{"compound": "the reaction AlH2(Me-amd)* → AlH(Me-amd)* + H* on Cu(111)", "system": "Me-amd: N,N'-dimethylacetamidinate", "method": "r2SCAN+rVV10//rev-vdW-DF2", "remark": "the same calculation in rev-vdW-DF2 missed its lab check; no saddle, as the path falls straight to the products; a reactant or product has no intact minimum", "E_max of the proposed path vs. gas-phase reactant [eV]": -2.08}
{"compound": "a-InGaZnO4 cooled at a rate of 3 × 10¹² K/s", "system": "O atom (neighbours Ga at 1.81 Å (which has 4 O), Ga at 1.89 Å (6 O), In at 2.22 Å (6 O); 2.7 Å from the defect) at interstitial H (charge -1; as H on metal; nearest metals Zn at 1.6 Å, Ga at 2.0 Å, Zn at 2.2 Å, Zn at 2.8 Å and Ga at 2.9 Å)", "method": "r2SCAN meta-GGA", "remark": "such values missed their lab check; a learned potential made the glass; usually not the lowest form at this charge", "nuclear quadrupole coupling constant C_Q of ¹⁷O [MHz]": 5.61, "EFG tensor asymmetry": 0.87}
{"compound": "α-cristobalite SiO2(101) with 4.9 NH2 per nm²", "system": "MoCl5 adsorbed, 1.63 nm² cell", "method": "optB88-vdW//r2SCAN+rVV10", "remark": "not checked against measurements; the slab has a lower form; the surface is metastable, as it has a lower form", "adsorption energy for molecular (undissociated) adsorption, negative if favorable [eV]": -1.64}
{"compound": "AlN(10-10) with 1 ML of NH2 on Al and 1 ML of H on N (1 ML = one per top-layer atom of that element)", "system": "F atom (no bond to the surface; accepting 3 H bonds from N) of reacted HF (split into F (with no bond to the surface) and H (on N)), coverage 1.08 per nm²", "method": "r2SCAN ΔSCF on r2SCAN+rVV10 geometries", "remark": "its lab check passed, but had no case like this; other products may be lower", "fluorine 1s ionisation energy referred to the adsorbate-free surface's vacuum level after calibration against a single measured line [eV]": 686.82}
{"compound": "free-standing rock-salt (Fm-3m) MgO(110) slab with 10 cation layers", "system": "2×2 cell, with 1 × (O replaced by 2 Cl) on each face per 50 Å² cell", "method": "r2SCAN+rVV10", "remark": "not checked against measurements", "avg. bond length of surface O (CN = 5) [Å]": 2.10, "average Bader charge of surface O_5c [e]": -1.66}
{"compound": "amorphous InGaO_x (In/Ga = 3/1)", "system": "O atom (neighbours In at 2.03 Å (which has 6 O), In at 2.06 Å (4 O), In at 2.39 Å (6 O), In at 2.42 Å (6 O); 2.51 Å from the defect) at an O vacancy holding two H (charge 0; as two H on metals; the missing O was bonded to 3 In; nearest metals In at 1.9 Å, In at 2.1 Å, In at 2.1 Å, In at 3.7 Å and In at 3.7 Å)", "method": "r2SCAN meta-GGA", "remark": "such values missed their lab check; a learned potential made the glass", "nuclear quadrupole coupling constant C_Q of ¹⁷O [MHz]": 2.84, "EFG tensor asymmetry": 0.84}
{"compound": "C interstitial at the asymmetric Σ23 (5 -14 3)/(-5 -13 6) grain boundary in bcc Mo (40.5° misorientation)", "system": "site ranked 61 of 82 from the most stable by a learned potential, 0.66 solute atoms per nm²", "method": "DFT (PBEsol)", "remark": "not checked against measurements", "energy of segregation from the most favorable bulk Mo site (negative for exothermic segregation) [eV]": -0.53}
{"compound": "Si-I", "system": "substitutional Fe impurity (Fe_{Si}), charge -1, 1 unpaired electron, no free-carrier scattering, 1e20 defects/cm³", "method": "PBEsol (partly with r2SCAN force constants) + T-matrix and Boltzmann transport", "remark": "the same calculation in r2SCAN missed its lab check on dopants that give free carriers; leaves out scattering by the defect's spin or reorientation; rough, as its electronic state depends on the k-points", "thermal conductivity (lattice part, 200 K) [W/m-K]": 53.6, "thermal conductivity (lattice part, 400 K) [W/m-K]": 34.4, "thermal conductivity (lattice part, 600 K) [W/m-K]": 25.6}